* freestanding (001)-oriented tetragonal ZrO2 (P42/nmc) thin film with a thickness of 6 cation layers, indices for (a, b, c) = (3.6, 3.6, 5.2) Å, 1 HCl(ads) per 26 Å² on each side: PBEsol on r²SCAN+rVV10 geometries (remark: not checked against measurements; the film left that phase as it relaxed, and what it became depends on the search; the bare film is only metastable) energy change from the bare film (per HCl taken up, negative if favorable) -1.797 eV
* antipolar o-Hf0.5Zr0.5O2 (010) film (Pbca, freestanding, 6 cation layers thick), orientation referred to a 10.0 Å × 5.2 Å × 5.1 Å cell, cation planes alternately Hf and Zr, 2 surface O replaced 1:1 with NH per 51 Å² on each face: r²SCAN on r²SCAN+rVV10 geometries (remark: not checked against measurements; the bare film is only metastable) energy change from the bare film (per O replaced by NH, taking up NH3 and giving off H2O, negative if favorable) 0.948 eV
* a free-standing (101) film of 8 cation layers cut from polar orthorhombic (Pca21) HfO2, polar axis c, with 3 NH3 taken up on each face per 36 Å² cell: PBEsol on r²SCAN+rVV10 geometries (remark: not checked against measurements; includes the effect of the field from its faces' net charge; the bare film is only metastable; it may have no barrier to the lower form; only metastable) energy change from the bare film (per NH3 taken up, negative if favorable) -1.041 eV